First-principles data

DFT-r2SCAN gives Ba3Lu4O9 in No. 155 a maximum phonon wavenumber of 691 1/cm, a frequency of the uppermost LO branch as q → 0 of 691 1/cm, an average phonon frequency of 254 1/cm, a θD (from mean phonon frequency) of 487 K, a widest gap in the phonon density of states of 10 1/cm and an E_ZPE of 47.2 meV atom⁻¹.
r²SCAN + spin-orbit coupling gives Dy2B4C in Immm (remark: The undoped crystal's own electrons and holes change the coefficient by 10 μV/K or more up to 10²¹ per cm³ at 300 K, up to 10²¹ at 600 K and up to 10²¹ at 900 K, and the second set's often at heavier doping and lower temperature too. Those values, of which some even have their sign reversed, hang on the overlap, and on giving electrons and holes the same relaxation time. r2SCAN can close a real gap) a Seebeck tensor component Scc at room temperature without doping of -6 μV K⁻¹, a Seebeck tensor component Scc at 600 K without doping of -10 μV K⁻¹ and a Seebeck tensor component Scc at 900 K without doping of -14 μV K⁻¹.
r²SCAN+U predicts that Fe2Ge3O8 in No. 12 (300 K) has a frequency at 50% cumulative lattice thermal conductivity of 70 1/cm and a frequency at 90% cumulative lattice thermal conductivity of 181 1/cm.
r²SCAN+U and HSE06 gives MgO12V3Y4 in No. 2 a strongest IR peak position of 304 1/cm, an IIR of the strongest band of 1580 km/mol, a summed IR intensity ΣI_IR of 20256 km/mol and a wavenumber of the highest-lying longitudinal polar phonon of 736 1/cm.